rev-vdW-DF2 run on Al(CH3CH(CH2)CH3)2(Me-amd) adsorbed on Al-terminated NiAl(100), Me-amd: N,N'-dimethylacetamidinate (remark: some starts fell apart, so it may be short-lived) finished: ΔE_ZPE upon adsorption = 0.01 eV, q_Bader(ads) = -2.02 e, ΔΦ upon adsorption (1 adsorbate per 1.49 nm²) = -0.48 eV, highest harmonic wavenumber of the adsorbate = 3063 1/cm